Calculated properties

rev-vdW-DF2//r2SCAN+rVV10 predicts that an inhibitor layer of aniline (bound by aniline → C6H6N* + H*, opening a bond of the surface) on amorphous SiO2 with 4.1 Si-CH3 per nm² (1.45 nm² cell) (remark: r2SCAN+rVV10 missed its lab check on layers' densities and losses; one patch of a glass that a learned potential made; sensitive to the site; the slab may have a lower form; this layer may not form) has a ΔE per molecule added, θ = 0 → 0.7 nm⁻² of -1.26 eV, a ΔE per molecule added, θ = 0.7 → 1.4 nm⁻² of -0.56 eV, a ΔE per molecule added, θ = 1.4 → 2.1 nm⁻² of -0.48 eV, a ΔE per molecule added, θ = 2.1 → 2.8 nm⁻² of -0.09 eV and a ΔE per molecule added, θ = 2.8 → 3.4 nm⁻² of 0.57 eV. rev-vdW-DF2 gives an ordered monolayer of the thiol C12H26S (R-SH → RS* + H*, R = dodecyl, H* on a surface anion) on clean alpha-Al2O3 (0001) (remark: not checked against measurements; a small difference, which magnifies errors) an energy change per molecule added on taking the packing density from 2.56 to 3.41 per nm² (negative if energy is released) of -2.3 eV and an energy change per molecule added on taking the packing density from 3.41 to 5.11 per nm² (negative if energy is released) of -2.3 eV. BEEF-vdW on rev-vdW-DF2 geometries predicts that an ordered monolayer of the amine C4H11N (R-NH2 → RNH2*, R = butyl) on bare Mo(110) substrate (remark: not checked against measurements; a small difference, which magnifies errors) has an energy change per molecule added on taking the packing density from 3.58 to 4.09 per nm² (negative if energy is released) of -0.3 eV and an energy change per molecule added on taking the packing density from 4.09 to 4.77 per nm² (negative if energy is released) of -1.0 eV. RPBE//r2SCAN+rVV10 predicts that an inhibitor layer of butylphosphonic acid (bound by BuPO3H2 → PC4H10O3* + ½ H2) on clean ruthenium (0001) surface (cell footprint 1.57 nm²) (remark: r2SCAN+rVV10 missed its lab check on layers' densities and losses) has a ΔE per molecule added, θ = 0 → 0.6 nm⁻² of -0.39 eV, a ΔE per molecule added, θ = 0.6 → 1.3 nm⁻² of -0.72 eV, a ΔE per molecule added, θ = 1.3 → 1.9 nm⁻² of -0.44 eV, a ΔE per molecule added, θ = 1.9 → 2.5 nm⁻² of -0.26 eV, a ΔE per molecule added, θ = 2.5 → 3.2 nm⁻² of 0.02 eV and a ΔE per molecule added, θ = 3.2 → 3.8 nm⁻² of -0.04 eV. HSE06-D3(BJ)//r2SCAN+rVV10 predicts that an inhibitor layer of diethyl sulfide (bound by Et2S → Et2S*) on a-HfO2 with a surface OH coverage of 6.7 per nm² (cell footprint 1.19 nm²) (remark: r2SCAN+rVV10 missed its lab check on layers' densities and losses; one patch of a glass that a learned potential made; this layer may not form) has a ΔE per molecule added, θ = 0 → 0.8 nm⁻² of -1.36 eV, a ΔE per molecule added, θ = 0.8 → 1.7 nm⁻² of -0.78 eV and a ΔE per molecule added, θ = 1.7 → 2.5 nm⁻² of -0.86 eV. RPBE//r2SCAN+rVV10 predicts that an inhibitor layer of benzoic acid (bound by PhCOOH → C7H5O2* + ½ H2) on clean tungsten (110) surface (cell footprint 1.48 nm²) (remark: r2SCAN+rVV10 missed its lab check on layers' densities and losses) has a ΔE per molecule added, θ = 0 → 0.7 nm⁻² of -1.72 eV, a ΔE per molecule added, θ = 0.7 → 1.3 nm⁻² of -1.83 eV, a ΔE per molecule added, θ = 1.3 → 2 nm⁻² of -1.70 eV and a ΔE per molecule added, θ = 2 → 2.7 nm⁻² of 0.72 eV. HSE06-D3(BJ)//r2SCAN+rVV10 gives an inhibitor layer of butanethiol (bound by BuSH + OH* → C4H9S* + H2O) on hydroxylated (0001) face of hexagonal wurtzite ZnO with OH in bridging positions at 5.6 groups per nm² (cell footprint 1.44 nm²) (remark: r2SCAN+rVV10 missed its lab check on layers' densities and losses) a ΔE per molecule added, θ = 4.2 → 4.9 nm⁻² of -1.19 eV and a ΔE per molecule added, θ = 4.9 → 5.5 nm⁻² of -1.01 eV. optB88-vdW on rev-vdW-DF2 geometries predicts that an ordered monolayer of the phosphonic acid C11H25O4P (R-PO(OH)2 → RPO3H* + H*, R = 11-hydroxyundecyl, H* on a surface anion) on bare monoclinic WO3(001) (remark: not checked against measurements; a small difference, which magnifies errors; at one density or more, protons moved, so the layer isn't quite the equation's product) has an energy change per molecule added on taking the packing density from 1.84 to 3.69 per nm² (negative if energy is released) of -3.4 eV. BEEF-vdW on rev-vdW-DF2 geometries predicts that an ordered monolayer of the phosphonic acid C18H39O3P (R-PO(OH)2 → RPO3H* + ½ H2, R = octadecyl) on bare Au(111) substrate (remark: not checked against measurements; without the herringbone reconstruction; a small difference, which magnifies errors) has an energy change per molecule added on taking the packing density from 3.43 to 3.92 per nm² (negative if energy is released) of -0.1 eV and an energy change per molecule added on taking the packing density from 3.92 to 4.58 per nm² (negative if energy is released) of -0.9 eV. optB88-vdW//r2SCAN+rVV10 gives an inhibitor layer of butylsilane (bound by SiH3(nBu) → SiC4H11* + ½ H2) on bare TiN(100) surface (cell footprint 1.78 nm²) (remark: r2SCAN+rVV10 missed its lab check on layers' densities and losses; its electronic state is in doubt) a ΔE per molecule added, θ = 2.2 → 3.4 nm⁻² of -0.28 eV, a ΔE per molecule added, θ = 3.4 → 3.9 nm⁻² of -0.43 eV, a ΔE per molecule added, θ = 3.9 → 4.5 nm⁻² of -0.39 eV and a ΔE per molecule added, θ = 4.5 → 5 nm⁻² of -0.64 eV. r2SCAN+rVV10 on rev-vdW-DF2 geometries predicts that an ordered monolayer of the phosphonic acid C8H19O3P (R-PO(OH)2 → RPO3* + H2, R = octyl) on bare Cu(111) substrate (remark: not checked against measurements; a small difference, which magnifies errors) has an energy change per molecule added on taking the packing density from 3.64 to 4.55 per nm² (negative if energy is released) of -2.9 eV. rev-vdW-DF2 gives an ordered monolayer of the alcohol C12H26O (R-OH → RO* + H*, R = dodecyl, H* on a surface anion) on bare Cu2O(111) surface (remark: not checked against measurements; a non-stoichiometric surface may be more stable; a small difference, which magnifies errors; at one density or more, not every molecule is bonded to the surface; at one density or more, protons moved, so the layer isn't quite the equation's product; at one density or more, includes a rearrangement of the surface) an energy change per molecule added on taking the packing density from 3.23 to 4.84 per nm² (negative if energy is released) of -1.7 eV. rev-vdW-DF2 gives an ordered monolayer of the thiol C18H38S (R-SH → RS* + ½ H2, R = octadecyl) on bare Ir(111) substrate (remark: not checked against measurements; a thicker slab probably binds a little more strongly; a small difference, which magnifies errors) an energy change per molecule added on taking the packing density from 3.93 to 4.49 per nm² (negative if energy is released) of -2.7 eV and an energy change per molecule added on taking the packing density from 4.49 to 5.24 per nm² (negative if energy is released) of -1.6 eV. optB88-vdW on rev-vdW-DF2 geometries gives an ordered monolayer of the thiol C11H24S (R-SH → RS* + ½ H2, R = undecyl) on bare Co(0001) substrate (remark: not checked against measurements; a small difference, which magnifies errors) an energy change per molecule added on taking the packing density from 3.81 to 4.76 per nm² (negative if energy is released) of -3.0 eV and an energy change per molecule added on taking the packing density from 4.76 to 5.44 per nm² (negative if energy is released) of -3.2 eV. ωB97M-V//r2SCAN+rVV10 gives an inhibitor layer of dichlorodimethylsilane (bound by SiMe2Cl2 + H* → SiC2H6Cl* + HCl) on amorphous Si3N4 with 4.3×10¹⁴ cm⁻² NH2 and 4.3×10¹⁴ cm⁻² NH (cell footprint 1.16 nm²) (remark: r2SCAN+rVV10 missed its lab check on layers' densities and losses; one patch of a glass that a learned potential made; the slab has a lower form) a ΔE per molecule added, θ = 0 → 0.9 nm⁻² of -0.32 eV, a ΔE per molecule added, θ = 0.9 → 1.7 nm⁻² of -0.10 eV, a ΔE per molecule added, θ = 1.7 → 2.6 nm⁻² of 0.03 eV and a ΔE per molecule added, θ = 2.6 → 3.4 nm⁻² of 0.70 eV. optB88-vdW//r2SCAN+rVV10 predicts that an inhibitor layer of butanal (bound by butanal + H* → C4H9O*) on hydroxylated m-ZrO2(-111), bridging OH coverage 4.5 nm⁻² (cell footprint 1.33 nm²) (remark: r2SCAN+rVV10 missed its lab check on layers' densities and losses) has a ΔE per molecule added, θ = 0 → 0.8 nm⁻² of -1.41 eV, a ΔE per molecule added, θ = 0.8 → 1.5 nm⁻² of -1.44 eV, a ΔE per molecule added, θ = 1.5 → 2.3 nm⁻² of -1.44 eV, a ΔE per molecule added, θ = 2.3 → 3 nm⁻² of -1.35 eV and a ΔE per molecule added, θ = 3 → 3.8 nm⁻² of -0.64 eV. r2SCAN+rVV10 on rev-vdW-DF2 geometries predicts that an ordered monolayer of the thiol C12H26S (R-SH → RS* + H*, R = dodecyl, H* on a surface anion) on bare rutile SnO2(110) (remark: not checked against measurements; sensitive to the slab's thickness; a small difference, which magnifies errors; at one density or more, the slab's gap closes, so charge may pass between its sides) has an energy change per molecule added on taking the packing density from 3.11 to 4.66 per nm² (negative if energy is released) of -1.1 eV. BEEF-vdW on rev-vdW-DF2 geometries gives an ordered monolayer of the phosphonic acid C8H19O3P (R-PO(OH)2 → RPO3H* + H*, R = octyl, H* on a surface anion) on bare rutile TiO2(110) (remark: not checked against measurements; sensitive to the slab's thickness; a small difference, which magnifies errors; at one density or more, protons moved, so the layer isn't quite the equation's product) an energy change per molecule added on taking the packing density from 2.61 to 3.49 per nm² (negative if energy is released) of -1.6 eV.